DFT results

[DFT-PBE] ordered Ba0.5Ca0.5TiO3 (P4/mmm, tetragonal), -0.8% [110] uniaxial strain: mean atomic volume = 12.3 Å³ per atom
[DFT (r2SCAN)] Hf2ZrWN4 (Cmmm): mean atomic volume = 11.3 Å³ per atom